DFT results

A substitutional magnesium impurity at the silicon site in zinc-blende Ge₀.₅Si₀.₅ (ordered model, neutral, 2 unpaired electrons) was studied in r2SCAN meta-GGA (remark: rough, as its electronic state depends on the k-points; sensitive to a small gap between the defect's levels), where its on-site spring constant k_min of magnesium in the most compliant direction equals 5.7 eV/Å², its intermediate principal value of the onsite force-constant tensor Φii of the magnesium atom equals 5.7 eV/Å² and its on-site force constant of Mg along the stiffest direction equals 8.1 eV/Å².